Computed values

| Crystal | Symmetry | System | Method | Remark | Result |
|---|---|---|---|---|---|
| L12 TiPt3 | Pm-3m | titanium-site lead, 1 in every 8 substituted | rMS-RPBEl | doubtful | DOS within ~0.4 eV of E_F 0.562 states/eV per atom |
| Sr2Cu2O3 | C2/m | - | HSE | - | calculated energy gap 3.50 eV |
| TiCoGe2 | P4/nmm | (1 0 0) surface plane, film thickness 3.7 Å | GGA-PBEsol | doubtful | DOS within ~0.2 eV of E_F 0.608 states/eV per atom |
| Ba4ZnCdAs2Sb2 | Cm | - | PET-OMat-S (machine-learned potential) | - | E_f -0.88 eV per atom |